Calculated properties

r²SCAN+rVV10 gives C20H22N2O10 [P-1] an electron DOS effective mass of 3.3 m_0, an effective density of states for electrons at T = 300 K of 1.5e+20 per cm³, a CB1–CB2 separation of 1.61 eV, a hole effective mass of 33 m_0, a m_dh* of 20 m_0 and a N_V (300 K) of 2.3e+21 per cm³. DFT-r2SCAN gives Li2CrO4 [R-3] an electron DOS effective mass of 23 m_0, an effective density of states for electrons at T = 300 K of 2.7e+21 per cm³, a CB1–CB2 separation of 0.00 eV, a hole effective mass of 14 m_0, a m_dh* of 14 m_0 and a N_V (300 K) of 1.2e+21 per cm³. r²SCAN+rVV10 gives SnZnTl2Se4 [I-42m] an electron DOS effective mass of 0.42 m_0, an effective density of states for electrons at T = 300 K of 6.7e+18 per cm³, a CB1–CB2 separation of 1.23 eV, a hole effective mass of 0.53 m_0, a m_dh* of 0.76 m_0 and a N_V (300 K) of 1.7e+19 per cm³. DFT-r2SCAN predicts that ZnMgNa2F6 [P21/c] has an electron DOS effective mass of 0.55 m_0, an effective density of states for electrons at T = 300 K of 1e+19 per cm³, a CB1–CB2 separation of 2.20 eV, a hole effective mass of 25 m_0, a m_dh* of 28 m_0 and a N_V (300 K) of 3.7e+21 per cm³.